Within DFT-LDA, the (100) surface of GaAlBAs₃ in Imm2 (5.6 Å slab) (remark: doubtful: it includes the strain energy of another functional's geometry) is found to have a surface energy of 0.9 J/m².

Y₆Al₂C in Fm3̄m was studied in DFT-LDA (remark: doubtful: it includes the strain energy of another functional's geometry), where its formation energy equals -0.3 eV per atom.

The (112̄0) surface of Sr₂AsCl in R3̄m (8.9 Å slab) was studied in HSE06 hybrid DFT, where its electron affinity equals 2.3 eV.

The point defect Mg_Zn (next to 7 Cu, 1 Pt and 6 Zn) in PtCu₂Zn₃ in P3̄m1 (1/18 substitution) was studied in r2SCAN meta-GGA (remark: doubtful), where its density of states within about 0.4 eV of the Fermi level equals 0.274 states/eV per atom.

Within BLYP+D3(BJ), the (112̄0) surface of RbLi₂BiCl₆ in R3̄ (13.1 Å slab) (remark: doubtful: it includes the strain energy of another functional's geometry) is found to have a surface energy of 0.4 J/m².

Within BLYP, the point defect Cu_Pd in Co₂Pd in I4/mmm (20% Cu-doped) is found to have a density of states within about 0.4 eV of the Fermi level of 0.946 states/eV per atom, a spin polarisation near the Fermi level of -65.61 %, a net spin moment of the cell of 18.16 μB and a largest spin moment on one atom of 1.767 μB.

Within AM05, SrPb₂C₃O₉ in C2 (remark: doubtful: it includes the strain energy of another functional's geometry) is found to have an energy of mixing from PbCO3 and SrCO3 in the R32 structure of -4.385 meV/atom.

Ti₄ZnGeC₂ in P6̄m2 was studied in DFT-LDA, where its density of states within about 0.2 eV of the Fermi level equals 0.518 states/eV per atom.

The neutral point defect Rh_Al in RhCoAl₂ in Fm3̄m (32-atom simulation cell) was studied in r2SCAN meta-GGA, where its density of states within about 0.4 eV of the Fermi level equals 0.446 states/eV per atom.

The point defect N_O (2-fold site) in K₂H₆CoP₂O₈ in C2/m (1/16 substitution) was studied in HSE06 hybrid DFT, where its calculated widest gap near the Fermi level equals 2.371 eV, its calculated gap between filled and empty levels equals 2.371 eV, its net spin moment of the cell equals 5 μB and its largest spin moment on one atom equals 2.726 μB.

Within DFT-LDA, the point defect As_Se (site 4 of 8) in Cu₄Ga₃AlSe₈ in P1 (1/16 substitution) (remark: doubtful: it includes the strain energy of another functional's geometry) is found to have a substitution energy of 1.2 eV.

The point defect Ti_Zr in Hf₃Zr₂C₂N₃ in C2/m (1/6 substitution) was studied in HSE06 hybrid DFT, where its density of states within about 0.4 eV of the Fermi level equals 0.194 states/eV per atom.

Within HSEsol, a sheet of Cu2MoSe4 in P-42m (2 layers) is found to have a calculated smallest direct gap of 1.792 eV.

Within r2SCANh, the point defect Cd_Na in Na₂Ba₂UO₂S₄ in P1̄ (16.7% Cd-doped) is found to have a calculated gap between filled and empty levels of 1.073 eV, a net spin moment of the cell of 1 μB and a largest spin moment on one atom of 1.082 μB.

Within HSE06 hybrid DFT, the (11-20) surface of ZnO in R3m (6.4 Å film) is found to have an ionization energy of 6.9 eV. Measurements on ZnO (P63mc) find an ionisation energy of 7.4 eV.

Within HSE06 hybrid DFT, the neutral point defect Alᵢ in Ga₆AlAs₄Sb₃ in P1 (28-atom supercell, referenced to the pure elements) (remark: doubtful: it includes the strain energy of another functional's geometry) is found to have a formation energy of 3.1 eV.